Relaxed structures from a DFT study of Ru(acac)2 adsorbed on Al-terminated RuAl(100) precovered with 13.6 O per nm²

They can include metastable forms and reference structures, such as a clean host or a free molecule. Learned potentials proposed many of the starting structures, and made any amorphous part.

A slab (Al72C10H14O26Ru55), relaxed in rev-vdW-DF2 with the first 72 atoms held:
177
Lattice="12.6974 0 0 0 12.6974 0 0 0 30" pbc="T T F"
Al 0 0 6
Al 4.233 0 6
Al 8.465 0 6
Al 2.116 2.116 6
Al 6.349 2.116 6
Al 10.581 2.116 6
Al 0 4.233 6
Al 4.233 4.233 6
Al 8.465 4.233 6
Al 2.116 6.349 6
Al 6.349 6.349 6
Al 10.581 6.349 6
Al 0 8.465 6
Al 4.233 8.465 6
Al 8.465 8.465 6
Al 2.116 10.581 6
Al 6.349 10.581 6
Al 10.581 10.581 6
Ru 2.116 0 7.496
Ru 6.349 0 7.496
Ru 10.581 0 7.496
Ru 0 2.116 7.496
Ru 4.233 2.116 7.496
Ru 8.465 2.116 7.496
Ru 2.116 4.233 7.496
Ru 6.349 4.233 7.496
Ru 10.581 4.233 7.496
Ru 0 6.349 7.496
Ru 4.233 6.349 7.496
Ru 8.465 6.349 7.496
Ru 2.116 8.465 7.496
Ru 6.349 8.465 7.496
Ru 10.581 8.465 7.496
Ru 0 10.581 7.496
Ru 4.233 10.581 7.496
Ru 8.465 10.581 7.496
Al 0 0 8.993
Al 4.233 0 8.993
Al 8.465 0 8.993
Al 2.116 2.116 8.993
Al 6.349 2.116 8.993
Al 10.581 2.116 8.993
Al 0 4.233 8.993
Al 4.233 4.233 8.993
Al 8.465 4.233 8.993
Al 2.116 6.349 8.993
Al 6.349 6.349 8.993
Al 10.581 6.349 8.993
Al 0 8.465 8.993
Al 4.233 8.465 8.993
Al 8.465 8.465 8.993
Al 2.116 10.581 8.993
Al 6.349 10.581 8.993
Al 10.581 10.581 8.993
Ru 2.116 0 10.489
Ru 6.349 0 10.489
Ru 10.581 0 10.489
Ru 0 2.116 10.489
Ru 4.233 2.116 10.489
Ru 8.465 2.116 10.489
Ru 2.116 4.233 10.489
Ru 6.349 4.233 10.489
Ru 10.581 4.233 10.489
Ru 0 6.349 10.489
Ru 4.233 6.349 10.489
Ru 8.465 6.349 10.489
Ru 2.116 8.465 10.489
Ru 6.349 8.465 10.489
Ru 10.581 8.465 10.489
Ru 0 10.581 10.489
Ru 4.233 10.581 10.489
Ru 8.465 10.581 10.489
Al 8.558 0.042 11.874
Al 10.563 2.089 11.949
Al 0.02 8.475 11.93
Al 2.103 10.538 11.925
Al 6.317 10.552 11.919
Al 12.642 12.684 11.936
Al 4.297 0.018 12.031
Al 2.121 2.131 12.014
Al 6.42 2.173 12.026
Al 12.659 4.197 11.971
Al 4.237 4.276 11.998
Al 6.294 6.338 12.026
Al 10.598 6.294 11.96
Al 2.147 6.38 11.959
Al 4.21 8.417 11.98
Al 8.435 8.548 11.977
Al 10.547 10.628 11.981
Al 8.394 4.187 12.051
Ru 8.481 6.417 13.344
Ru 10.605 8.463 13.32
Ru 2.079 12.627 13.312
Ru 12.658 2.031 13.428
Ru 4.299 2.168 13.397
Ru 10.549 4.14 13.415
Ru 2.042 4.296 13.394
Ru 0.009 6.353 13.364
Ru 2.082 8.476 13.441
Ru 6.311 8.498 13.417
Ru 4.21 10.551 13.373
Ru 12.67 10.586 13.391
Ru 6.614 12.666 13.421
Ru 10.539 0.043 13.484
Ru 4.202 6.326 13.519
Ru 8.372 10.749 13.465
Ru 8.475 2.018 13.62
Ru 6.325 4.298 13.65
Al 10.655 10.414 15.029
Al 2.001 6.351 15.141
Al 12.669 8.375 15.067
Al 4.216 8.493 15.116
Al 2.194 10.555 15.07
Al 0.135 12.574 15.066
O 9.529 3.268 15.173
O 5.177 3.118 15.301
Al 3.471 3.626 15.321
Al 8.725 4.861 15.31
O 9.822 0.655 15.376
Al 3.112 0.858 15.417
Al 5.991 1.506 15.372
Al 6.96 6.91 15.375
Al 11.645 5.285 15.534
Al 9.643 7.436 15.493
Al 5.313 11.536 15.497
Al 0.881 3.051 15.721
O 2.018 4.632 15.75
O 0.217 6.62 15.707
O 3.597 6.921 15.71
O 5.939 8.422 15.692
O 10.968 8.663 15.694
O 1.528 9.009 15.674
O 3.952 10.272 15.682
O 9.005 10.693 15.66
O 12.132 11.09 15.711
O 1.88 12.245 15.709
O 12.483 1.486 15.758
Al 7.468 9.584 15.808
Al 10.787 2.192 15.943
O 7.079 5.216 15.904
O 4.671 0.393 16.147
Al 8.345 12.393 16.065
O 2.491 2.311 16.233
O 10.078 5.846 16.222
O 7.372 1.236 16.433
O 12.055 3.779 16.353
O 8.223 8.038 16.35
O 6.748 11.104 16.445
O 10.18 2.047 17.666
O 9.131 12.379 17.853
H 5.294 5.571 18.124
Ru 8.218 1.526 18.275
O 7.592 3.442 18.513
H 7.021 5.824 18.525
C 6.364 3.786 18.674
C 5.28 2.903 18.804
C 6.116 5.265 18.788
H 3.233 1.226 18.935
H 4.288 3.348 18.876
H 4.209 12.419 18.931
O 6.448 0.822 18.99
C 5.37 1.517 19.004
C 10.15 2.147 19.003
H 10.056 4.268 19.142
C 9.071 12.561 19.18
C 4.128 0.736 19.339
H 11.676 3.581 19.367
H 7.481 11.198 19.534
C 10.609 3.435 19.601
C 9.741 1.012 19.767
H 5.82 5.507 19.821
H 9.096 10.606 20.008
C 8.434 11.487 19.997
H 4.024 0.663 20.434
H 10.467 3.449 20.688
H 9.721 1.112 20.854
H 8.259 11.815 21.029

A slab (Al72C10H14O26Ru55), relaxed in rev-vdW-DF2 with the first 72 atoms held:
177
Lattice="12.6974 0 0 0 12.6974 0 0 0 30" pbc="T T F"
Al 0 0 6
Al 4.233 0 6
Al 8.465 0 6
Al 2.116 2.116 6
Al 6.349 2.116 6
Al 10.581 2.116 6
Al 0 4.233 6
Al 4.233 4.233 6
Al 8.465 4.233 6
Al 2.116 6.349 6
Al 6.349 6.349 6
Al 10.581 6.349 6
Al 0 8.465 6
Al 4.233 8.465 6
Al 8.465 8.465 6
Al 2.116 10.581 6
Al 6.349 10.581 6
Al 10.581 10.581 6
Ru 2.116 0 7.496
Ru 6.349 0 7.496
Ru 10.581 0 7.496
Ru 0 2.116 7.496
Ru 4.233 2.116 7.496
Ru 8.465 2.116 7.496
Ru 2.116 4.233 7.496
Ru 6.349 4.233 7.496
Ru 10.581 4.233 7.496
Ru 0 6.349 7.496
Ru 4.233 6.349 7.496
Ru 8.465 6.349 7.496
Ru 2.116 8.465 7.496
Ru 6.349 8.465 7.496
Ru 10.581 8.465 7.496
Ru 0 10.581 7.496
Ru 4.233 10.581 7.496
Ru 8.465 10.581 7.496
Al 0 0 8.993
Al 4.233 0 8.993
Al 8.465 0 8.993
Al 2.116 2.116 8.993
Al 6.349 2.116 8.993
Al 10.581 2.116 8.993
Al 0 4.233 8.993
Al 4.233 4.233 8.993
Al 8.465 4.233 8.993
Al 2.116 6.349 8.993
Al 6.349 6.349 8.993
Al 10.581 6.349 8.993
Al 0 8.465 8.993
Al 4.233 8.465 8.993
Al 8.465 8.465 8.993
Al 2.116 10.581 8.993
Al 6.349 10.581 8.993
Al 10.581 10.581 8.993
Ru 2.116 0 10.489
Ru 6.349 0 10.489
Ru 10.581 0 10.489
Ru 0 2.116 10.489
Ru 4.233 2.116 10.489
Ru 8.465 2.116 10.489
Ru 2.116 4.233 10.489
Ru 6.349 4.233 10.489
Ru 10.581 4.233 10.489
Ru 0 6.349 10.489
Ru 4.233 6.349 10.489
Ru 8.465 6.349 10.489
Ru 2.116 8.465 10.489
Ru 6.349 8.465 10.489
Ru 10.581 8.465 10.489
Ru 0 10.581 10.489
Ru 4.233 10.581 10.489
Ru 8.465 10.581 10.489
Al 8.558 0.042 11.874
Al 10.562 2.088 11.949
Al 0.02 8.475 11.93
Al 2.102 10.538 11.925
Al 6.317 10.553 11.918
Al 12.641 12.684 11.937
Al 4.297 0.018 12.03
Al 2.121 2.131 12.014
Al 6.421 2.173 12.027
Al 12.659 4.198 11.971
Al 4.237 4.277 11.998
Al 6.294 6.338 12.028
Al 10.6 6.295 11.959
Al 2.147 6.381 11.958
Al 4.21 8.417 11.98
Al 8.435 8.549 11.976
Al 10.547 10.628 11.981
Al 8.394 4.188 12.052
Ru 8.485 6.418 13.342
Ru 10.604 8.463 13.32
Ru 2.079 12.627 13.312
Ru 12.658 2.031 13.428
Ru 4.298 2.168 13.396
Ru 10.549 4.14 13.414
Ru 2.042 4.297 13.394
Ru 0.009 6.353 13.365
Ru 2.082 8.477 13.441
Ru 6.311 8.501 13.416
Ru 4.21 10.552 13.373
Ru 12.67 10.586 13.391
Ru 6.614 12.664 13.42
Ru 10.537 0.043 13.485
Ru 4.201 6.328 13.519
Ru 8.373 10.749 13.466
Ru 8.476 2.018 13.619
Ru 6.326 4.299 13.655
Al 10.653 10.415 15.031
Al 2.001 6.353 15.142
Al 12.668 8.375 15.067
Al 4.215 8.493 15.116
Al 2.193 10.556 15.07
Al 0.135 12.574 15.065
O 9.53 3.265 15.174
O 5.177 3.119 15.296
Al 3.471 3.629 15.32
Al 8.727 4.86 15.304
O 9.826 0.651 15.381
Al 3.112 0.859 15.415
Al 5.991 1.506 15.367
Al 6.959 6.911 15.366
Al 11.645 5.285 15.534
Al 9.643 7.436 15.494
Al 5.312 11.537 15.497
Al 0.882 3.052 15.72
O 2.018 4.633 15.75
O 0.215 6.62 15.707
O 3.597 6.922 15.712
O 5.938 8.423 15.691
O 10.967 8.663 15.695
O 1.528 9.009 15.674
O 3.952 10.273 15.681
O 9.005 10.694 15.665
O 12.133 11.089 15.711
O 1.88 12.246 15.709
O 12.485 1.487 15.757
Al 7.468 9.584 15.809
Al 10.789 2.19 15.942
O 7.074 5.211 15.884
O 4.671 0.395 16.146
Al 8.345 12.395 16.07
O 2.493 2.313 16.232
O 10.076 5.845 16.222
O 8.221 8.035 16.349
O 7.374 1.242 16.427
O 12.055 3.779 16.352
O 6.747 11.105 16.446
O 10.19 2.034 17.666
O 9.112 12.384 17.865
H 5.329 5.634 18.139
Ru 8.217 1.545 18.269
O 7.617 3.471 18.494
H 7.073 5.864 18.483
C 6.394 3.834 18.652
C 5.296 2.968 18.778
H 4.31 3.428 18.847
C 6.17 5.316 18.773
H 3.226 1.316 18.9
H 4.183 12.496 18.932
O 6.434 0.872 18.983
C 5.365 1.582 18.987
C 10.154 2.149 19.001
H 10.089 4.272 19.119
C 9.045 12.578 19.189
C 4.11 0.822 19.322
H 11.697 3.566 19.362
H 7.439 11.233 19.537
C 10.627 3.436 19.59
C 9.726 1.026 19.773
H 5.913 5.56 19.817
H 9.042 10.633 20.042
C 8.388 11.519 20.011
H 3.995 0.769 20.417
H 10.478 3.463 20.676
H 9.701 1.134 20.858
H 8.2 11.861 21.036

A slab (Al72C10H14O26Ru55), relaxed in rev-vdW-DF2 with the first 72 atoms held:
177
Lattice="12.6974 0 0 0 12.6974 0 0 0 30" pbc="T T F"
Al 0 0 6
Al 4.233 0 6
Al 8.465 0 6
Al 2.116 2.116 6
Al 6.349 2.116 6
Al 10.581 2.116 6
Al 0 4.233 6
Al 4.233 4.233 6
Al 8.465 4.233 6
Al 2.116 6.349 6
Al 6.349 6.349 6
Al 10.581 6.349 6
Al 0 8.465 6
Al 4.233 8.465 6
Al 8.465 8.465 6
Al 2.116 10.581 6
Al 6.349 10.581 6
Al 10.581 10.581 6
Ru 2.116 0 7.496
Ru 6.349 0 7.496
Ru 10.581 0 7.496
Ru 0 2.116 7.496
Ru 4.233 2.116 7.496
Ru 8.465 2.116 7.496
Ru 2.116 4.233 7.496
Ru 6.349 4.233 7.496
Ru 10.581 4.233 7.496
Ru 0 6.349 7.496
Ru 4.233 6.349 7.496
Ru 8.465 6.349 7.496
Ru 2.116 8.465 7.496
Ru 6.349 8.465 7.496
Ru 10.581 8.465 7.496
Ru 0 10.581 7.496
Ru 4.233 10.581 7.496
Ru 8.465 10.581 7.496
Al 0 0 8.993
Al 4.233 0 8.993
Al 8.465 0 8.993
Al 2.116 2.116 8.993
Al 6.349 2.116 8.993
Al 10.581 2.116 8.993
Al 0 4.233 8.993
Al 4.233 4.233 8.993
Al 8.465 4.233 8.993
Al 2.116 6.349 8.993
Al 6.349 6.349 8.993
Al 10.581 6.349 8.993
Al 0 8.465 8.993
Al 4.233 8.465 8.993
Al 8.465 8.465 8.993
Al 2.116 10.581 8.993
Al 6.349 10.581 8.993
Al 10.581 10.581 8.993
Ru 2.116 0 10.489
Ru 6.349 0 10.489
Ru 10.581 0 10.489
Ru 0 2.116 10.489
Ru 4.233 2.116 10.489
Ru 8.465 2.116 10.489
Ru 2.116 4.233 10.489
Ru 6.349 4.233 10.489
Ru 10.581 4.233 10.489
Ru 0 6.349 10.489
Ru 4.233 6.349 10.489
Ru 8.465 6.349 10.489
Ru 2.116 8.465 10.489
Ru 6.349 8.465 10.489
Ru 10.581 8.465 10.489
Ru 0 10.581 10.489
Ru 4.233 10.581 10.489
Ru 8.465 10.581 10.489
Al 4.246 0.009 11.941
Al 10.543 2.122 11.941
Al 8.46 8.425 11.916
Al 6.367 10.606 11.893
Al 6.365 2.09 11.985
Al 2.111 2.17 11.955
Al 4.212 4.24 11.995
Al 8.484 4.184 11.953
Al 12.692 4.287 11.981
Al 10.604 6.335 11.954
Al 2.054 6.377 11.97
Al 6.293 6.409 12.029
Al 0.007 8.434 11.959
Al 4.237 8.519 12.017
Al 2.219 10.577 12.016
Al 10.625 10.559 11.972
Al 0.009 12.64 11.985
Al 8.45 12.685 11.985
Ru 12.648 2.118 13.335
Ru 6.368 4.248 13.342
Ru 8.499 10.491 13.34
Ru 2.167 0.064 13.388
Ru 4.214 2.1 13.413
Ru 10.57 4.22 13.422
Ru 8.482 6.309 13.36
Ru 4.101 6.374 13.42
Ru 10.539 8.414 13.417
Ru 6.405 8.62 13.428
Ru 0.088 10.476 13.397
Ru 10.589 12.693 13.36
Ru 8.469 2.044 13.53
Ru 2.073 4.268 13.452
Ru 12.66 6.426 13.487
Ru 6.3 12.626 13.472
Ru 2.17 8.51 13.551
Ru 4.418 10.715 13.566
Al 6.324 2.193 14.894
Al 10.588 1.919 15.131
Al 12.63 4.027 15.078
Al 8.429 4.192 15.091
Al 10.432 6.278 15.111
Al 8.53 12.441 15.12
Al 1.858 6.188 15.231
Al 4.843 7.953 15.245
O 1.13 9.602 15.156
O 3.165 7.396 15.358
O 5.603 9.574 15.37
O 8.824 10.593 15.428
Al 1.872 11.224 15.368
Al 3.607 0.508 15.524
Al 0.951 1.102 15.498
Al 12.265 8.646 15.453
Al 11.65 11.574 15.509
O 6.679 3.917 15.622
Al 5.325 5.163 15.584
Al 7.52 7.322 15.557
O 10.314 0.14 15.662
O 4.749 1.891 15.706
O 12.282 2.29 15.736
O 9.071 2.637 15.714
O 11.116 4.741 15.658
O 8.668 5.91 15.718
O 0.35 7.03 15.673
Al 3.129 3.273 15.833
O 1.578 4.432 15.767
O 10.534 7.906 15.837
O 5.899 6.784 16.185
Al 7.057 10.258 16.181
O 3.377 11.6 16.212
O 0.481 12.214 16.196
O 7.176 12.14 16.323
O 2.363 1.734 16.369
O 11.417 10.049 16.371
Al 9.697 9.403 16.49
O 4.07 4.524 16.56
O 7.985 8.665 16.626
H 3.705 9.496 17.409
O 6.346 10.45 18.031
O 9.503 10.421 18.097
Ru 7.87 11.85 18.306
H 4.81 8.501 18.423
C 4.228 9.432 18.378
O 9.526 0.392 18.496
C 5.12 10.628 18.488
O 6.544 0.581 18.784
H 3.479 1.53 18.89
H 4.988 2.499 18.865
C 5.302 0.382 18.997
H 7.919 8.467 19.015
C 4.648 11.822 18.996
H 3.459 9.434 19.161
C 4.497 1.617 19.294
C 8.922 10.334 19.306
H 3.596 11.831 19.283
C 9.269 0.133 19.738
C 8.47 8.996 19.804
H 9.355 8.393 20.069
C 8.956 11.489 20.163
H 4.42 1.751 20.386
H 8.38 1.962 20.373
C 9.179 1.281 20.701
H 10.125 1.841 20.656
H 7.84 9.098 20.697
H 8.548 11.367 21.168
H 8.995 0.957 21.733

A slab (Al72C10H14O26Ru55), relaxed in rev-vdW-DF2 with the first 72 atoms held:
177
Lattice="12.6974 0 0 0 12.6974 0 0 0 30" pbc="T T F"
Al 0 0 6
Al 4.233 0 6
Al 8.465 0 6
Al 2.116 2.116 6
Al 6.349 2.116 6
Al 10.581 2.116 6
Al 0 4.233 6
Al 4.233 4.233 6
Al 8.465 4.233 6
Al 2.116 6.349 6
Al 6.349 6.349 6
Al 10.581 6.349 6
Al 0 8.465 6
Al 4.233 8.465 6
Al 8.465 8.465 6
Al 2.116 10.581 6
Al 6.349 10.581 6
Al 10.581 10.581 6
Ru 2.116 0 7.496
Ru 6.349 0 7.496
Ru 10.581 0 7.496
Ru 0 2.116 7.496
Ru 4.233 2.116 7.496
Ru 8.465 2.116 7.496
Ru 2.116 4.233 7.496
Ru 6.349 4.233 7.496
Ru 10.581 4.233 7.496
Ru 0 6.349 7.496
Ru 4.233 6.349 7.496
Ru 8.465 6.349 7.496
Ru 2.116 8.465 7.496
Ru 6.349 8.465 7.496
Ru 10.581 8.465 7.496
Ru 0 10.581 7.496
Ru 4.233 10.581 7.496
Ru 8.465 10.581 7.496
Al 0 0 8.993
Al 4.233 0 8.993
Al 8.465 0 8.993
Al 2.116 2.116 8.993
Al 6.349 2.116 8.993
Al 10.581 2.116 8.993
Al 0 4.233 8.993
Al 4.233 4.233 8.993
Al 8.465 4.233 8.993
Al 2.116 6.349 8.993
Al 6.349 6.349 8.993
Al 10.581 6.349 8.993
Al 0 8.465 8.993
Al 4.233 8.465 8.993
Al 8.465 8.465 8.993
Al 2.116 10.581 8.993
Al 6.349 10.581 8.993
Al 10.581 10.581 8.993
Ru 2.116 0 10.489
Ru 6.349 0 10.489
Ru 10.581 0 10.489
Ru 0 2.116 10.489
Ru 4.233 2.116 10.489
Ru 8.465 2.116 10.489
Ru 2.116 4.233 10.489
Ru 6.349 4.233 10.489
Ru 10.581 4.233 10.489
Ru 0 6.349 10.489
Ru 4.233 6.349 10.489
Ru 8.465 6.349 10.489
Ru 2.116 8.465 10.489
Ru 6.349 8.465 10.489
Ru 10.581 8.465 10.489
Ru 0 10.581 10.489
Ru 4.233 10.581 10.489
Ru 8.465 10.581 10.489
Al 10.556 2.128 11.929
Al 8.482 4.186 11.932
Al 10.614 6.37 11.948
Al 8.433 8.41 11.903
Al 6.346 10.643 11.944
Al 4.326 0.035 11.961
Al 2.131 2.146 11.982
Al 6.363 2.063 11.992
Al 4.223 4.228 11.983
Al 0.005 4.298 11.972
Al 2.035 6.384 11.971
Al 6.291 6.381 12.043
Al 12.684 8.443 11.971
Al 4.215 8.517 12.011
Al 2.177 10.535 11.959
Al 10.653 10.584 11.955
Al 0.026 12.65 12.009
Al 8.435 12.683 11.992
Ru 12.651 2.14 13.323
Ru 8.509 6.284 13.327
Ru 4.248 2.131 13.442
Ru 8.495 2.106 13.424
Ru 6.377 4.2 13.362
Ru 10.591 4.249 13.401
Ru 2.087 4.269 13.449
Ru 4.083 6.355 13.401
Ru 6.369 8.611 13.396
Ru 0.101 10.48 13.403
Ru 8.538 10.451 13.42
Ru 2.258 12.658 13.368
Ru 10.568 12.693 13.36
Ru 12.637 6.445 13.499
Ru 10.437 8.517 13.459
Ru 6.379 12.624 13.541
Ru 2.156 8.513 13.562
Ru 4.25 10.726 13.559
Al 10.605 1.999 15.074
Al 6.397 2.123 15.083
Al 12.644 4.058 15.065
Al 8.431 4.192 15.056
Al 10.45 6.271 15.116
Al 8.633 12.501 15.102
Al 1.833 6.206 15.219
Al 4.812 7.897 15.22
O 1.103 9.608 15.195
O 5.414 9.575 15.292
Al 0.955 1.101 15.433
Al 7.489 7.253 15.389
O 3.135 7.393 15.382
Al 1.886 11.208 15.42
Al 3.592 0.543 15.544
Al 12.236 8.667 15.459
Al 11.641 11.607 15.487
O 7.048 0.518 15.598
Al 5.331 5.125 15.585
O 10.386 0.244 15.666
O 4.688 1.975 15.673
O 12.31 2.319 15.679
O 9.062 2.641 15.668
O 6.698 3.885 15.665
O 11.12 4.728 15.669
O 8.681 5.899 15.689
O 0.319 7.039 15.659
Al 3.123 3.293 15.849
O 1.587 4.458 15.767
O 10.544 7.897 15.844
Al 7.028 10.162 15.83
O 5.91 6.761 16.152
O 0.482 12.225 16.159
O 2.333 1.755 16.335
O 7.983 8.672 16.316
O 11.32 10.098 16.344
O 8.644 11.05 16.26
O 3.345 11.674 16.296
Al 9.67 9.352 16.534
O 4.081 4.524 16.59
H 4.141 9.635 17.51
O 6.579 10.64 17.65
H 5.345 2.429 18.054
C 5.488 11.095 18.27
O 9.643 9.444 18.412
Ru 8.504 11.241 18.388
O 7.674 0.365 18.515
C 4.409 10.087 18.474
C 6.44 0.659 18.631
H 7.028 2.718 18.608
H 7.33 8.046 18.602
C 5.394 12.393 18.713
C 6.124 2.118 18.768
H 3.511 10.534 18.911
H 4.426 0.033 19.085
H 4.794 9.289 19.131
O 10.335 11.848 19.099
C 8.726 9.455 19.405
C 7.806 8.288 19.562
H 5.727 2.315 19.777
H 8.392 7.41 19.88
C 9.647 11.694 20.196
H 7.039 8.489 20.32
C 8.856 10.505 20.395
H 9.319 1.041 20.708
C 9.637 0.111 21.201
H 8.172 10.483 21.246
H 10.666 0.265 21.56
H 8.987 12.596 22.059

A slab (Al72C10H14O26Ru55), relaxed in rev-vdW-DF2 with the first 72 atoms held:
177
Lattice="12.6974 0 0 0 12.6974 0 0 0 30" pbc="T T F"
Al 0 0 6
Al 4.233 0 6
Al 8.465 0 6
Al 2.116 2.116 6
Al 6.349 2.116 6
Al 10.581 2.116 6
Al 0 4.233 6
Al 4.233 4.233 6
Al 8.465 4.233 6
Al 2.116 6.349 6
Al 6.349 6.349 6
Al 10.581 6.349 6
Al 0 8.465 6
Al 4.233 8.465 6
Al 8.465 8.465 6
Al 2.116 10.581 6
Al 6.349 10.581 6
Al 10.581 10.581 6
Ru 2.116 0 7.496
Ru 6.349 0 7.496
Ru 10.581 0 7.496
Ru 0 2.116 7.496
Ru 4.233 2.116 7.496
Ru 8.465 2.116 7.496
Ru 2.116 4.233 7.496
Ru 6.349 4.233 7.496
Ru 10.581 4.233 7.496
Ru 0 6.349 7.496
Ru 4.233 6.349 7.496
Ru 8.465 6.349 7.496
Ru 2.116 8.465 7.496
Ru 6.349 8.465 7.496
Ru 10.581 8.465 7.496
Ru 0 10.581 7.496
Ru 4.233 10.581 7.496
Ru 8.465 10.581 7.496
Al 0 0 8.993
Al 4.233 0 8.993
Al 8.465 0 8.993
Al 2.116 2.116 8.993
Al 6.349 2.116 8.993
Al 10.581 2.116 8.993
Al 0 4.233 8.993
Al 4.233 4.233 8.993
Al 8.465 4.233 8.993
Al 2.116 6.349 8.993
Al 6.349 6.349 8.993
Al 10.581 6.349 8.993
Al 0 8.465 8.993
Al 4.233 8.465 8.993
Al 8.465 8.465 8.993
Al 2.116 10.581 8.993
Al 6.349 10.581 8.993
Al 10.581 10.581 8.993
Ru 2.116 0 10.489
Ru 6.349 0 10.489
Ru 10.581 0 10.489
Ru 0 2.116 10.489
Ru 4.233 2.116 10.489
Ru 8.465 2.116 10.489
Ru 2.116 4.233 10.489
Ru 6.349 4.233 10.489
Ru 10.581 4.233 10.489
Ru 0 6.349 10.489
Ru 4.233 6.349 10.489
Ru 8.465 6.349 10.489
Ru 2.116 8.465 10.489
Ru 6.349 8.465 10.489
Ru 10.581 8.465 10.489
Ru 0 10.581 10.489
Ru 4.233 10.581 10.489
Ru 8.465 10.581 10.489
Al 8.433 0.004 11.917
Al 6.387 2.139 11.929
Al 4.244 4.174 11.912
Al 2.061 6.328 11.881
Al 4.291 8.482 11.904
Al 6.287 10.604 11.917
Al 10.545 10.559 11.896
Al 4.199 12.626 11.926
Al 12.687 0.077 12.025
Al 10.635 2.097 12.015
Al 0.043 4.214 11.971
Al 8.567 4.279 12.036
Al 10.569 6.301 12.025
Al 6.367 6.411 11.979
Al 0.015 8.521 11.961
Al 8.463 8.457 11.959
Al 2.078 10.549 11.954
Al 2.082 2.073 12.055
Ru 8.493 2.096 13.312
Ru 2.185 8.39 13.33
Ru 6.275 0.041 13.435
Ru 4.335 1.956 13.362
Ru 2.19 4.255 13.351
Ru 6.334 4.252 13.402
Ru -0.001 6.432 13.378
Ru 4.124 6.372 13.352
Ru 10.599 8.547 13.425
Ru 6.391 8.605 13.416
Ru 4.203 10.492 13.428
Ru 8.36 10.612 13.409
Ru 10.456 12.524 13.389
Ru 12.638 10.702 13.456
Ru 2.148 12.586 13.453
Ru 8.404 6.344 13.604
Ru 12.632 2.151 13.744
Ru 10.847 4.215 13.692
O 5.053 5.19 14.611
O 9.657 7.439 14.923
Al 0.08 8.535 14.941
O 3.098 7.344 15.026
O 7.29 11.679 15.03
Al 8.676 3.933 15.09
O 11.501 9.807 15.133
Al 10.618 1.477 15.167
Al 2.47 2.633 15.215
Al 0.561 4.802 15.227
Al 2.258 10.246 15.25
Al 3.993 0.106 15.405
Al 9.938 10.68 15.432
Al 0.723 0.387 15.486
O 8.967 2.162 15.474
Al 10.512 5.949 15.511
Al 4.747 8.091 15.467
Al 5.771 10.738 15.541
Al 7.944 0.598 15.644
O 6.94 3.913 15.566
O 0.443 6.66 15.594
Al 8.109 8.306 15.628
O 4.001 9.758 15.578
O 4.129 1.95 15.719
O 2.399 4.409 15.73
O 7.529 6.579 15.718
O 6.38 9.009 15.673
O 2.274 12.035 15.713
O 9.759 12.512 15.717
Al 6.155 5.518 16.054
Al 5.72 2.713 16.329
O 1.298 9.045 16.288
Al 1.903 7.362 16.392
O 8.952 9.633 16.405
Ru 11.765 3.263 16.454
O 5.027 11.977 16.489
O 1.526 1.746 16.592
O 9.415 4.769 16.626
O 4.959 6.732 16.644
O 6.787 1.404 16.683
Al 3.672 5.367 16.801
O 12.408 12.344 16.802
O 5.031 4.221 17.106
O 11.048 6.79 17.081
C 0.684 2.444 17.496
C 10.144 4.033 17.566
O 2.471 6.331 17.635
C 11.922 0.344 17.788
H 8.637 2.476 17.831
C 12.248 1.692 18.041
C 11.5 6.095 18.065
H 1.734 4.257 18.152
C 11.274 4.701 18.187
H 10.212 11.8 18.166
C 9.249 3.171 18.422
C 1.492 3.245 18.501
H 2.425 2.701 18.723
C 11.028 12.287 18.721
H 11.878 2.057 19.002
H 8.556 3.838 18.967
H 0.65 6.619 18.968
H 12.106 7.91 19.011
H 11.613 4.267 19.131
C 12.27 6.829 19.114
H 9.825 2.609 19.167
H 11.616 11.481 19.192
H 0.938 3.356 19.443
H 10.604 0.228 19.505
H 12.002 6.495 20.126
